electron-induced cleavage of a free BF2(OH2) molecule into neutral BF2, the H2O⁺ fragment ion and 2 outgoing electrons by r²SCAN-D4//ωB97X-D3(BJ) (remark: not checked against measurements) => thermochemical threshold energy at 0 K 12.65 eV